* zirconium tin oxide ZrSn3O8 in Immm, orthorhombic, point defect V_O (q = 0) (site 3 of 3), 24-atom host supercell: r2SCAN mean radial shift ⟨Δr⟩ of the defect's first neighbours (negative if inward) -0.039 Å, maximum atomic displacement in the host lattice 0.339 Å
* Mg2Ag in I4/mmm, Cd substituting for Mg, 1 in 18: PBEsol (remark: doubtful) substitution energy E_sub -0.02 eV
* Ti2N2FBr in Pmm2, sheet, 1 layer: LDA+U (remark: doubtful) ionization energy 6.33 eV
* titanium nitride TiN, point defect V_Ti (q = 0), 32-atom host supercell: PBE (remark: doubtful: the k-mesh, or the interpolation on it, may be too coarse) density of states within about 0.4 eV of the Fermi energy 0.411 states/eV per atom
* NbS2Cl2 in C2/m, monoclinic, point defect V_Cl (q = 0), 30-atom host supercell: HSE06@PBE (remark: doubtful) theoretical max. energy gap near EF 1.200 eV; vs experiment: undoped NbS2Cl2 (C2/m): band gap 1.89 eV (single crystal, 298 K, indirect, optical absorption)
* Na2CdPb in F-43m: WC theoretical band gap 0.00 eV
* ordered W0.5Mo0.5O3 in P21/m, monoclinic, point defect N_O (site 2 of 6), x_N = 8.33%: rev-vdW-DF2 (remark: doubtful) M_tot per cell 0.143 μ_B, largest local magnetic moment (spin contribution) 0.073 μ_B
* K2Ag8Te3Se3 in Pmm2, orthorhombic: WC density of states within about 0.4 eV of the Fermi energy 0.345 states/eV per atom
* wurtzite GaP in P63mc, hexagonal, (10-10) slab, film thickness 13.4 Å: HSE06@PBE electron affinity χ 3.56 eV; vs experiment: GaP (F-43m): electron affinity 4 eV (300 K)
* titanium vanadium oxide TiVO4 in Cmmm, orthorhombic, (100) slab, film thickness 9.6 Å: LDA nearest-neighbor distance averaged over all atoms 1.835 Å, height difference between the highest and lowest nuclei in the film 8.820 Å, shortest interatomic distance d_min 1.750 Å
* MoReSe4 in Cm: PET-MAD-S 1.6 (machine-learned potential) (remark: doubtful: it includes the strain energy of another functional's geometry) formation energy -0.45 eV/atom
* ScAlCTe in R3m, rhombohedral, point defect V_Al (q = 0), supercell size: 28 atoms, reference: pure elements: PBEsol formation energy 3.38 eV
* Mg2SnSiN4 in I-4, tetragonal, point defect Sn_Mg (q = 0) (site 1 of 2), 32-atom host supercell: PBEsol mean radial shift ⟨Δr⟩ of the defect's first neighbours (negative if inward) 0.148 Å, maximum atomic displacement in the host lattice 0.415 Å
* In3GaSe3S in Cm, monoclinic, isolated sheet, 1-layer: LDA (remark: doubtful) direction-averaged hole mass mh (harmonic mean) 5.421 m0
* sillimanite (Al2SiO5) in Pnma, neutral O vacancy (next to 1 Al and 1 Si), 32-atom cell, from the pure elements: r2SCAN formation energy 6.06 eV
* GaGeTe in R-3m, rhombohedral, isolated sheet, N = 2 layers: PBE+D3(BJ) theoretical direct band gap 0.589 eV